Calculated properties

HgGa4Sb4Se (Cm), Te substituting for Sb (site 4 of 4), 1 in 12 / hybrid DFT (HSE06) / computed gap between filled and empty levels 0.000 eV
CaY₂ZrAs₄ (P2/m), point defect Se_{As} (next to 1 Ca, 3 Y and 2 Zr), 1 out of 16 / hybrid DFT (HSE06) (remark: doubtful: it includes the strain energy of another functional's geometry) / substitution energy -1.1 eV
Co₂Pt₃Ni₄ (C2/m) / hybrid DFT (HSE06) / magnetic moment 1.0 μB/atom
AgCu₃Zn₄ (P4/mmm) / HISS / density of states within about 0.4 eV of the Fermi level 0.195 states/eV per atom
Mn₃PtS₈ (R3̄m) / PBEsol+DMFT / largest lasting moment of a d shell in the paramagnet 3.230 μB / largest instantaneous moment of a d shell 3.455 μB
Ti5TaC5 (P-1), neutral Ta-on-Ti antisite (site 2 of 3), 33-atom cell, from the pure elements / WC (remark: doubtful: it includes the strain energy of another functional's geometry) / formation energy 0.2 eV
La5As4Bi (I4/mmm), neutral Bi interstitial, 30-atom cell / DFT (r2SCAN) / largest shift of a host atom 2.448 Å
Cu₂O (copper(I) oxide) (P4₃2₁2) / DFT-PBEsol / density of states within about 0.4 eV of the Fermi level 0.071 states/eV per atom
MgPd₃P (P1̄), neutral point defect P_{Pd} (site 1 of 3), 30 atoms per supercell, pure elements as reference / DFT-PBEsol / formation energy 1.3 eV
Ga₄P₂AsSb (P222₁), point defect Te_{As}, 1 out of 4 / hybrid DFT (HSE06) (remark: doubtful: it includes the strain energy of another functional's geometry) / substitution energy 1.3 eV
Mg₃Ru₂PtSn₃ (P6̄2m), (101̄0) face, 12.9 Å thick film / DFT-PBEsol (remark: doubtful) / density of states within about 0.2 eV of the Fermi level 0.554 states/eV per atom
CaSn2S4 (Ama2), neutral S vacancy (3-fold site), 28-atom cell / hybrid DFT (HSE06) / computed widest gap near the Fermi level 1.912 eV / computed gap between filled and empty levels 1.912 eV
Y₄Si₃GeO₁₄ (P2₁) / DFT-PBEsol / bulk modulus 151 GPa
CuTi4InSe8 (I-4m2), neutral Cu-on-Se antisite (next to 1 Cu and 3 Ti), 28-atom cell / WC / density of states within about 0.4 eV of the Fermi level 0.555 states/eV per atom / spin polarisation near the Fermi level 49.49 % / net spin moment of the cell 6.641 μB / largest spin moment on one atom 0.908 μB
Nb₂CSSe (P3m1), point defect Si_{C}, 1 out of 7 / r2SCAN+D3(BJ) / substitution energy 2.2 eV
Ca₃Au₄Zn₇ (P1̄) / DFT (r2SCAN) / density of states within about 0.4 eV of the Fermi level 0.382 states/eV per atom